HSE06-D3(BJ)//r2SCAN+rVV10 predicts that the reaction [C11H19O2]* + HfCl4 → Cl* + [C11H19O2]HfCl3 at a full inhibitor layer of 2,2,6,6-tetramethyl-3,5-heptanedione (enol) (bound by Hthd + NH2* → C11H19O2* + NH3; 1.7 per nm²), less one molecule per cell, on amorphous Si3N4 with 4.3 NH2 and 4.3 NH per 100 Å² of surface (1.16 nm² of surface per supercell) (remark: not checked against measurements; its edge-sharing tetrahedra may be unusually reactive; one patch of a glass that a learned potential made; the reference layer relaxed to a lower form; the slab has a lower form) has a transition-state level, with the zero of energy at the separated reactants of 0.49 eV, an energy barrier with respect to the adsorbed state of 2.71 eV, a reaction energy with the products still adsorbed, referenced to the separated reactants of -1.64 eV and a reaction energy from the separated reactants to the separated products of -0.43 eV.
optB88-vdW//r2SCAN+rVV10 predicts that the reaction O-H* + RuO4 → O-RuO3(OH)* at a full inhibitor layer of benzotriazole (bound by benzotriazole + OH* → C6H4N3* + H2O; 2.1 per nm²) on a-SiO2 with a surface OH coverage of 4.1 per nm² (1.45 nm² of surface per supercell) (remark: not checked against measurements; one patch of a glass that a learned potential made; the slab has a lower form) has a transition-state level, with the zero of energy at the separated reactants of 0.81 eV, an energy barrier with respect to the adsorbed state of 1.54 eV, an increase in TS energy caused by the inhibitor, relative to the uninhibited surface, each at its best site of 0.28 eV and a reaction energy with the products still adsorbed, referenced to the separated reactants of 0.59 eV.
r2SCAN+rVV10 gives the reaction MoCl5 → MoCl4* + Cl* at a full inhibitor layer of CF3COOH (bound by CF3COOH → C2OF3* + O* + ½ H2; 3.4 per nm²) on pristine W(110) (1.48 nm² of surface per supercell) (remark: not checked against measurements; from a constrained structure, not a true saddle) a transition-state level, with the zero of energy at the separated reactants of -1.39 eV and an increase in TS energy caused by the inhibitor, relative to the uninhibited surface, each at its best site of 5.37 eV.
rev-vdW-DF2//r2SCAN+rVV10 gives the reaction [C5H6O2]H* + HfCl4 → [C5H6O2]HfCl3* + HCl at a full inhibitor layer of acetylacetone (enol) (bound by Hacac → C5H7O2* + ½ H2; 2.5 per nm²) on pristine Ru(0001) (1.57 nm² of surface per supercell) (remark: not checked against measurements) a transition-state level, with the zero of energy at the separated reactants of 0.31 eV, an energy barrier with respect to the adsorbed state of 1.30 eV and a reaction energy from the separated reactants to the separated products of -0.48 eV.